First-principles data

Calculations on a surface Pd atom (bonded to 9 Pd, and to Mo of the adsorbate; level with the adsorbate-free surface's top heavy atom) beside the adsorbed product of the step MoO2Cl2 → MoO2Cl* + Cl* on pristine palladium (111) substrate (θ = 0.95 nm⁻²) with r2SCAN on r2SCAN+rVV10 geometries (remark: the product may have lower forms) yield a Bader charge of Pd (ground state) of -0.20 e and a Bader charge of Pd (with the core hole, counting its charge) of -0.02 e.

With GGA-PBEsol, we obtain for the 180° domain wall on (31-40) in wurtzite InN (an IDB* with a kink every 3½ cells, whose step moves those kinks, at -4% biaxial strain across the polar axis) (remark: not checked against measurements; one structure has almost no gap) a wall energy of 281.3 mJ/m² and a barrier for the whole wall to move one step of 154.3 mJ/m².